Q: What does r²SCAN ΔSCF on r²SCAN+rVV10 geometries give for a surface O atom (bonded to Si, and to Hf of the adsorbate; 0.3 Å below the adsorbate-free surface's top heavy atom) beside the adsorbed product of the step O-HfCl3* + H2Se → O-HfCl2(SeH)* + HCl (earlier: HfCl4 binds at O-H and loses Cl as HCl) on α-cristobalite SiO2(101) surface with 4.9 single silanol groups per nm² (0.61 nm⁻² coverage) (remark: its lab check passed, but had no case like this; the product may have lower forms)?
A: The O 1s core ionization energy (relative to the vacuum level of the surface with no adsorbate, calibrated using one experimental peak) is 537.16 eV, the O 1s relative binding energy (substrate line set to zero) is -0.82 eV, the initial-state component of the O 1s binding energy shift with respect to the substrate line is -0.11 eV and the O 1s XPS shift due to final-state effects, measured from the substrate's own peak is -0.71 eV.

Q: What does r²SCAN ΔSCF on r²SCAN+rVV10 geometries give for a surface O atom (bonded to Hf, and to Si of the adsorbate; accepting an H bond from O; level with the adsorbate-free surface's top heavy atom) beside the adsorbed product of the step O-H* + Si(OEt)4 → O-Si(OEt)3* + EtOH on hydroxylated monoclinic HfO2(-111), with 2.3 terminal OH and 2.3 bridging OH per nm² (coverage 0.76 per nm²) (remark: its lab check passed, but had no case like this; the product may have lower forms)?
A: The O 1s core ionization energy (relative to the vacuum level of the surface with no adsorbate, calibrated using one experimental peak) is 535.18 eV, the O 1s relative binding energy (substrate line set to zero) is -0.02 eV, the initial-state component of the O 1s binding energy shift with respect to the substrate line is -0.64 eV and the O 1s XPS shift due to final-state effects, measured from the substrate's own peak is 0.62 eV.

Q: What does HSE06 ΔSCF on r²SCAN+rVV10 geometries give for a surface O atom (bonded to 2 H and Al; donating an H bond to O; level with the adsorbate-free surface's top heavy atom) beside reacted HCOOH (split into CHO2 (on Al) and H (on O)) on amorphous Al2O3 surface at a coverage of 7.2 OH per nm² (0.90 nm⁻² coverage) (remark: one small patch, and a learned potential made the glass; the surface is metastable, as it has a lower form; other products may be lower)?
A: The O 1s core ionization energy (relative to the vacuum level of the surface with no adsorbate, calibrated using one experimental peak) is 539.62 eV and the O 1s relative binding energy (substrate line set to zero) is 3.63 eV.